When F interstitial migration in alpha-aluminum (path: the lowest for long-range travel) is calculated with RPBE (remark: the same calculation in PBEsol missed its lab check), the migration volume (positive if pressure raises the barrier) is 4.1 Å³, the slope of the migration barrier with tensile biaxial strain in the (111) plane (minimum over orientations) is -29 meV/%, the slope of the migration barrier with tensile biaxial strain in the (111) plane (maximum over orientations) is -13 meV/%, the slope of the migration barrier with tensile strain under uniaxial stress along [100] (minimum over orientations) is -12 meV/% and the slope of the migration barrier with tensile strain under uniaxial stress along [100] (maximum over orientations) is -3 meV/%.
When Co interstitial migration in hexagonal lanthanum oxide (path: the lowest for long-range travel within one plane, charge 0) is calculated with PBEsol (remark: a rival form or path lies close; not checked against measurements), the migration volume (positive if pressure raises the barrier) is -3.2 Å³.
When the Ga–vacancy pair moving on the Si sublattice in 4H-silicon carbide (path: the lowest for long-range travel within one plane, charge -1) is calculated with HSE06 (remark: a rival form or path lies close; the pair may not be bound; not checked against measurements), the migration volume (positive if pressure raises the barrier) is 11.0 Å³.
When B interstitial migration in ferroelectric orthorhombic hafnium oxide (path: the lowest for long-range travel along one line, charge +3) is calculated with PBEsol (remark: a rival form or path lies close; not checked against measurements), the migration volume (positive if pressure raises the barrier) is -0.5 Å³, the slope of the migration barrier with tensile biaxial strain in the (001) plane is -8 meV/% and the slope of the migration barrier with tensile strain under uniaxial stress along [100] is -6 meV/%.
We ran r2SCAN on Cl interstitial migration in beta-gallium oxide [C2/m] (path: the lowest for long-range travel along one line, charge -1) (remark: a rival form or path lies close; not checked against measurements) and found that its migration volume (positive if pressure raises the barrier) is 0.0 Å³, its slope of the migration barrier with tensile biaxial strain in the (001) plane is -17 meV/% and its slope of the migration barrier with tensile strain under uniaxial stress along [100] is 26 meV/%.
We ran HSE06 on Ga interstitial migration in ordered Hf0.5Zr0.5O2 [Pc] (an ordered alloy, path: the lowest for long-range travel along one line, charge +1) (remark: a rival form or path lies close; not checked against measurements) and found that its migration volume (positive if pressure raises the barrier) is 10.7 Å³, its slope of the migration barrier with tensile biaxial strain in the (001) plane is -249 meV/% and its slope of the migration barrier with tensile strain under uniaxial stress along [100] is -84 meV/%.
When the B–vacancy pair moving on the Al sublattice in wurtzite aluminum nitride (path: the lowest for long-range travel within one plane, charge -3) is calculated with HSE06 (remark: a rival form or path lies close; not checked against measurements), the migration volume (positive if pressure raises the barrier) is 0.6 Å³, the slope of the migration barrier with tensile biaxial strain in the (001) plane is 30 meV/%, the slope of the migration barrier with tensile strain under uniaxial stress along [100] (minimum over orientations) is -40 meV/% and the slope of the migration barrier with tensile strain under uniaxial stress along [100] (maximum over orientations) is 41 meV/%.
When Ar interstitial migration in diamond cubic silicon [Fd-3m] (path: the lowest for long-range travel, charge 0) is calculated with PBEsol (remark: a rival form or path lies close; the same calculation in r2SCAN missed its lab check), the migration volume (positive if pressure raises the barrier) is -0.6 Å³, the slope of the migration barrier with tensile biaxial strain in the (001) plane is 4 meV/%, the slope of the migration barrier with tensile strain under uniaxial stress along [110] (minimum over orientations) is -71 meV/% and the slope of the migration barrier with tensile strain under uniaxial stress along [110] (maximum over orientations) is 75 meV/%.
We ran r2SCAN on Be migration by the interstitial mechanism in diamond-cubic Ge [Fd-3m] (path: the lowest for long-range travel, charge +2) (remark: this method missed its lab check) and found that its migration volume (positive if pressure raises the barrier) is -3.0 Å³, its slope of the migration barrier with tensile biaxial strain in the (001) plane is 17 meV/% and its slope of the migration barrier with tensile strain under uniaxial stress along [110] is 8 meV/%.
We ran r2SCAN on Si interstitial migration in zinc-blende indium phosphide [F-43m] (path: the lowest for long-range travel, charge +2) (remark: a rival form or path lies close; this method missed its lab check) and found that its migration volume (positive if pressure raises the barrier) is 8.5 Å³, its slope of the migration barrier with tensile biaxial strain in the (001) plane (minimum over orientations) is -72 meV/%, its slope of the migration barrier with tensile biaxial strain in the (001) plane (maximum over orientations) is 6 meV/%, its slope of the migration barrier with tensile strain under uniaxial stress along [110] (minimum over orientations) is -72 meV/% and its slope of the migration barrier with tensile strain under uniaxial stress along [110] (maximum over orientations) is 70 meV/%.
When Cu interstitial migration in rhombohedral lanthanum aluminate (path: the lowest for long-range travel, charge +1) is calculated with HSE06 (remark: rough, as the host's stress is far from linear; a rival form or path lies close; an unconfirmed saddle; not checked against measurements), the migration volume (positive if pressure raises the barrier) is 4.0 Å³, the slope of the migration barrier with tensile biaxial strain in the (001) plane is -20 meV/%, the slope of the migration barrier with tensile strain under uniaxial stress along [100] (minimum over orientations) is -24 meV/% and the slope of the migration barrier with tensile strain under uniaxial stress along [100] (maximum over orientations) is 26 meV/%.
We ran r2SCAN on F interstitial migration in B31 nickel monosilicide (path: the lowest for long-range travel along one line) (remark: a rival form or path lies close; not checked against measurements) and found that its migration volume (positive if pressure raises the barrier) is -2.6 Å³, its slope of the migration barrier with tensile biaxial strain in the (001) plane is 14 meV/% and its slope of the migration barrier with tensile strain under uniaxial stress along [100] is 18 meV/%.
We ran r2SCAN on F interstitial migration in rutile germanium dioxide (path: the lowest for long-range travel along one line, charge -1) (remark: a rival form or path lies close; not checked against measurements) and found that its migration volume (positive if pressure raises the barrier) is 1.4 Å³, its slope of the migration barrier with tensile biaxial strain in the (001) plane is -28 meV/%, its slope of the migration barrier with tensile strain under uniaxial stress along [100] (minimum over orientations) is -65 meV/% and its slope of the migration barrier with tensile strain under uniaxial stress along [100] (maximum over orientations) is 51 meV/%.
When B migration by the vacancy mechanism in C54 TiSi2 [Fddd] (path: the lowest for long-range travel along one line, on Si's site, paired with a vacancy of Si) is calculated with r2SCAN (remark: a rival form or path lies close; not checked against measurements), the migration volume (positive if pressure raises the barrier) is -0.3 Å³, the slope of the migration barrier with tensile biaxial strain in the (001) plane is 5 meV/% and the slope of the migration barrier with tensile strain under uniaxial stress along [100] is -8 meV/%.
We ran PBEsol on Ag migration by the vacancy mechanism in Cu [Fm-3m] (path: the lowest for long-range travel, on Cu's site, paired with a vacancy of Cu) (remark: this method missed its lab check) and found that its migration volume (positive if pressure raises the barrier) is 1.6 Å³, its slope of the migration barrier with tensile biaxial strain in the (111) plane (minimum over orientations) is -27 meV/%, its slope of the migration barrier with tensile biaxial strain in the (111) plane (maximum over orientations) is -16 meV/%, its slope of the migration barrier with tensile strain under uniaxial stress along [100] (minimum over orientations) is -64 meV/% and its slope of the migration barrier with tensile strain under uniaxial stress along [100] (maximum over orientations) is 34 meV/%.
We ran PBEsol on the Zn–vacancy pair moving on the Ti sublattice in rock-salt titanium nitride (path: the lowest for long-range travel) (remark: a rival form or path lies close; not checked against measurements) and found that its migration volume (positive if pressure raises the barrier) is 6.5 Å³, its slope of the migration barrier with tensile biaxial strain in the (001) plane (minimum over orientations) is -240 meV/%, its slope of the migration barrier with tensile biaxial strain in the (001) plane (maximum over orientations) is -172 meV/%, its slope of the migration barrier with tensile strain under uniaxial stress along [100] (minimum over orientations) is -100 meV/% and its slope of the migration barrier with tensile strain under uniaxial stress along [100] (maximum over orientations) is -43 meV/%.
We ran RPBE on O interstitial migration in bcc niobium (path: the lowest for long-range travel) (remark: an unconfirmed saddle; the same calculation in PBEsol missed its lab check) and found that its migration volume (positive if pressure raises the barrier) is 3.2 Å³, its slope of the migration barrier with tensile biaxial strain in the (110) plane (minimum over orientations) is -31 meV/%, its slope of the migration barrier with tensile biaxial strain in the (110) plane (maximum over orientations) is 10 meV/%, its slope of the migration barrier with tensile strain under uniaxial stress along [100] (minimum over orientations) is -25 meV/% and its slope of the migration barrier with tensile strain under uniaxial stress along [100] (maximum over orientations) is 20 meV/%.
We ran r2SCAN on the Cu–vacancy pair moving on the Rh sublattice in face-centered cubic rhodium (path: the lowest for long-range travel) (remark: a rival form or path lies close; the same calculation in PBEsol missed its lab check) and found that its migration volume (positive if pressure raises the barrier) is 2.1 Å³, its slope of the migration barrier with tensile biaxial strain in the (111) plane (minimum over orientations) is -70 meV/%, its slope of the migration barrier with tensile biaxial strain in the (111) plane (maximum over orientations) is -47 meV/%, its slope of the migration barrier with tensile strain under uniaxial stress along [100] (minimum over orientations) is -106 meV/% and its slope of the migration barrier with tensile strain under uniaxial stress along [100] (maximum over orientations) is 32 meV/%.
We ran HSE06 on the Cl–vacancy pair moving on the O sublattice in m-zirconia (path: the lowest for long-range travel within one plane, charge +1) (remark: a rival form or path lies close; not checked against measurements) and found that its migration volume (positive if pressure raises the barrier) is 1.9 Å³, its slope of the migration barrier with tensile biaxial strain in the (001) plane is -12 meV/% and its slope of the migration barrier with tensile strain under uniaxial stress along [100] is -21 meV/%.
When the B–vacancy pair moving on the Ga sublattice in wurtzite gallium nitride (path: the lowest for long-range travel, charge -3) is calculated with r2SCAN (remark: a rival form or path lies close; not checked against measurements), the migration volume (positive if pressure raises the barrier) is 6.5 Å³, the slope of the migration barrier with tensile biaxial strain in the (001) plane is -169 meV/%, the slope of the migration barrier with tensile strain under uniaxial stress along [100] (minimum over orientations) is -103 meV/% and the slope of the migration barrier with tensile strain under uniaxial stress along [100] (maximum over orientations) is -3 meV/%.
We ran PBEsol on Na interstitial migration in CuAu-type In0.5Ga0.5As (an ordered alloy, path: the lowest for long-range travel within one plane, charge +1) (remark: a rival form or path lies close; not checked against measurements) and found that its migration volume (positive if pressure raises the barrier) is 3.2 Å³, its slope of the migration barrier with tensile biaxial strain in the (001) plane is -8 meV/%, its slope of the migration barrier with tensile strain under uniaxial stress along [100] of the tetragonal cell (minimum over orientations) is -31 meV/% and its slope of the migration barrier with tensile strain under uniaxial stress along [100] of the tetragonal cell (maximum over orientations) is 24 meV/%.
When Ru interstitial migration in α-alumina [R-3c] (path: the lowest for long-range travel within one plane, charge +1) is calculated with PBEsol (remark: a rival form or path lies close; not checked against measurements), the migration volume (positive if pressure raises the barrier) is 3.5 Å³.
We ran RPBE on the Zn–vacancy pair moving on the W sublattice in alpha-tungsten (path: the lowest for long-range travel) (remark: the same calculation in PBEsol missed its lab check) and found that its migration volume (positive if pressure raises the barrier) is 1.1 Å³, its slope of the migration barrier with tensile biaxial strain in the (110) plane (minimum over orientations) is -75 meV/%, its slope of the migration barrier with tensile biaxial strain in the (110) plane (maximum over orientations) is 34 meV/%, its slope of the migration barrier with tensile strain under uniaxial stress along [100] (minimum over orientations) is -11 meV/% and its slope of the migration barrier with tensile strain under uniaxial stress along [100] (maximum over orientations) is -5 meV/%.
When Mo migration by the vacancy mechanism in fcc Ir [Fm-3m] (path: the lowest for long-range travel, on Ir's site, paired with a vacancy of Ir) is calculated with RPBE (remark: a rival form or path lies close; the same calculation in PBEsol missed its lab check), the migration volume (positive if pressure raises the barrier) is 3.2 Å³, the slope of the migration barrier with tensile biaxial strain in the (111) plane (minimum over orientations) is -100 meV/%, the slope of the migration barrier with tensile biaxial strain in the (111) plane (maximum over orientations) is -100 meV/%, the slope of the migration barrier with tensile strain under uniaxial stress along [100] (minimum over orientations) is -148 meV/% and the slope of the migration barrier with tensile strain under uniaxial stress along [100] (maximum over orientations) is 29 meV/%.